When Cu2AlInSe4 (I-4) is calculated with HSE06 hybrid DFT (remark: doubtful: it includes the strain energy of another functional's geometry), the energy of mixing from CuInSe2 and CuAlSe2 in the I-42d structure is 1.929 meV/atom.